Calculations on an O atom (bonded to 1 In, 1 Ga and 2 Zn at 1.82 to 2.48 Å) in amorphous InGaZnO4 (defect-free, quenched sample 4) with LAK on r²SCAN geometries (remark: such values missed their lab check; a learned potential made the glass) yield a nuclear quadrupole coupling constant C_Q of ¹⁷O of -2.10 MHz.